Calculated properties

InBN$_2$ (space group P3m1), in the unit cell of GaBN$_2$ | SCAN | hole effective mass (harmonic mean over directions) 0.648 m0
ordered Sn$_{0.5}$Si$_{0.5}$O$_2$ (space group F$\bar{4}$3m) | PBEsol (remark: doubtful) | hole effective mass (harmonic mean over directions) 2.493 m0
Hf3ZrO8 (space group Amm2) | PBEsol (remark: doubtful) | hole effective mass (harmonic mean over directions) 1.174 m0
ordered W$_{0.5}$Mo$_{0.5}$S$_{0.5}$Se$_{1.5}$ (space group P3m1) | PBE+D3(BJ) | hole effective mass (harmonic mean over directions) 0.880 m0
Sr$_2$TiSnO$_6$ (strontium titanium tin oxide) (space group P4/mmm) | PBE+U (remark: doubtful) | hole effective mass (harmonic mean over directions) 1.153 m0
MoSSe (space group P$\bar{6}$m2) | GFN1-xTB (tight binding) (remark: doubtful: it relaxed to a cell whose proportions differ from the given one's by over 8%) | hole effective mass (harmonic mean over directions) 1.460 m0
ordered Ta$_{0.25}$Nb$_{0.75}$N (space group Pmm2) | PBE (remark: doubtful) | hole effective mass (harmonic mean over directions) 0.858 m0
ordered Ba$_{0.5}$Ca$_{0.5}$F$_2$ (space group R$\bar{3}$m), (11$\bar{2}$0) plane strained biaxially by +0.75% | PBEsol (remark: doubtful) | hole effective mass (harmonic mean over directions) 3.524 m0